First-principles data

amorphous oxide with a metal composition of In:Ga:Zn = 2:1:2, O atom (of a hydroxyl; neighbours Ga at 1.96 Å (which has 5 O), In at 2.25 Å (6 O), In at 2.43 Å (5 O); H at 0.991 Å; 0.99 Å from the defect) at interstitial H (charge -1; as a hydroxyl; nearest metals Ga at 2.3 Å, In at 2.4 Å, In at 2.6 Å, Zn at 2.7 Å and In at 2.9 Å); r2SCAN meta-GGA (remark: such values missed their lab check; a learned potential made the glass; metals trap two of the electrons, and in HSE06 such forms are almost never as stable as charge +1); ¹⁷O quadrupole coupling constant (C_Q) -4.84 MHz; asymmetry parameter η of the electric field gradient tensor 0.73
amorphous phase of InGaZnO4 (270 K/ps quench), O atom (bonded to 1 In, 1 Ga and 1 Zn; 3.24 Å from the defect) at interstitial H (charge -1; as H on metal; nearest metals Ga at 1.6 Å, Zn at 3.0 Å, In at 3.0 Å, Zn at 3.1 Å and Ga at 3.2 Å); r2SCAN meta-GGA (remark: such values missed their lab check; a learned potential made the glass; usually not the lowest form at this charge; includes a lasting rearrangement of the glass); ¹⁷O quadrupole coupling constant (C_Q) 4.89 MHz; asymmetry parameter η of the electric field gradient tensor 0.44
In2O3 in the amorphous phase, O atom (bonded to 4 In at 2.06 to 2.34 Å), defect-free quenched configuration #3; r2SCAN with semicore states (remark: such values missed their lab check; a learned potential made the glass); ¹⁷O quadrupole coupling constant (C_Q) 2.74 MHz
amorphous oxide with a metal composition of In:Ga:Zn = 1:4:1, O atom (bonded to 1 In and 2 Ga; 3.86 Å from the defect) at interstitial H (charge -1; as H on metal; nearest metals Ga at 1.6 Å, Ga at 2.5 Å, In at 2.7 Å, Ga at 2.9 Å and Ga at 3.4 Å); r2SCAN meta-GGA (remark: such values missed their lab check; a learned potential made the glass; usually not the lowest form at this charge); ¹⁷O quadrupole coupling constant (C_Q) 6.40 MHz; asymmetry parameter η of the electric field gradient tensor 0.22
amorphous In-Zn oxide (In:Zn = 1:3), O atom (bonded to 3 In and 1 Zn; 3.42 Å from the defect) at an O vacancy holding one H (charge +1; as H on metal; the missing O was bonded to 2 In and 2 Zn; nearest metals Zn at 1.8 Å, In at 2.2 Å, In at 2.4 Å, Zn at 2.6 Å and Zn at 3.0 Å); HSE06 on r2SCAN geometries (remark: such values missed their lab check; a learned potential made the glass); ¹⁷O quadrupole coupling constant (C_Q) 2.01 MHz
amorphous oxide with a metal composition of In:Ga:Zn = 2:1:1, O atom (bonded to 2 In and 2 Zn; 2.71 Å from the defect) at interstitial H (charge -1; as H on metal; nearest metals In at 1.8 Å, In at 2.3 Å, Zn at 2.4 Å, Zn at 3.0 Å and Zn at 3.1 Å); HSE06 on r2SCAN geometries (remark: such values missed their lab check; a learned potential made the glass; usually not the lowest form at this charge); ¹⁷O quadrupole coupling constant (C_Q) 2.29 MHz
amorphous oxide with a metal composition of In:Ga:Zn = 1:3:2, O atom (bonded to 2 In and 2 Ga at 1.91 to 2.18 Å), defect-free quenched configuration #5; LAK on r2SCAN geometries (remark: such values missed their lab check; a learned potential made the glass); ¹⁷O quadrupole coupling constant (C_Q) -0.74 MHz
amorphous oxide with a metal composition of In:Ga:Zn = 3:1:1, O atom (bonded to 2 In, 1 Ga and 1 Zn; 3.92 Å from the defect) at interstitial H (charge +1; as a hydroxyl; nearest metals In at 2.6 Å, In at 2.6 Å, In at 3.0 Å, Ga at 3.2 Å and In at 3.8 Å); r2SCAN meta-GGA (remark: such values missed their lab check; a learned potential made the glass); ¹⁷O quadrupole coupling constant (C_Q) 1.85 MHz; asymmetry parameter η of the electric field gradient tensor 0.73
amorphous oxide with a metal composition of In:Ga:Zn = 1:1:2, O atom (bonded to 2 In and 2 Zn; 2.50 Å from the defect) at interstitial H (charge -1; as H on metal; nearest metals Zn at 1.7 Å, In at 1.9 Å, Zn at 2.3 Å, Zn at 2.9 Å and Ga at 3.1 Å); HSE06 on r2SCAN geometries (remark: such values missed their lab check; a learned potential made the glass; usually not the lowest form at this charge; includes a lasting rearrangement of the glass); ¹⁷O quadrupole coupling constant (C_Q) -2.17 MHz
amorphous Ga2O3, O atom (bonded to 3 Ga; 3.67 Å from the defect) at interstitial H (charge -1; as a hydroxyl; nearest metals Ga at 2.4 Å, Ga at 2.7 Å, Ga at 2.8 Å, Ga at 2.9 Å and Ga at 3.1 Å); HSE06 on r2SCAN geometries (remark: such values missed their lab check; a learned potential made the glass; metals trap two of the electrons, and in HSE06 such forms are almost never as stable as charge +1); ¹⁷O quadrupole coupling constant (C_Q) 5.58 MHz
amorphous In-Zn oxide (In:Zn = 2:1), O atom (bonded to 3 In and 1 Zn; 2.95 Å from the defect) at an O vacancy holding one H (charge -1; as H on metal; the missing O was bonded to 3 In and 1 Zn; nearest metals In at 1.8 Å, In at 2.0 Å, Zn at 2.1 Å, In at 3.2 Å and In at 3.4 Å); LAK on r2SCAN geometries (remark: such values missed their lab check; a learned potential made the glass; it may ionize in a larger cell; metals trap two of the electrons, and in HSE06 such forms are almost never as stable as charge +1; includes a lasting rearrangement of the glass); ¹⁷O quadrupole coupling constant (C_Q) 2.11 MHz
amorphous oxide with a metal composition of In:Ga:Zn = 3:1:2, O atom (bonded to 3 In and 1 Zn; 3.93 Å from the defect) at an O vacancy holding one H (charge +1; as H on metal; the missing O was bonded to 4 In; nearest metals In at 2.1 Å, In at 2.3 Å, In at 2.3 Å, In at 2.5 Å and Ga at 3.5 Å); HSE06 on r2SCAN geometries (remark: such values missed their lab check; a learned potential made the glass); ¹⁷O quadrupole coupling constant (C_Q) -3.37 MHz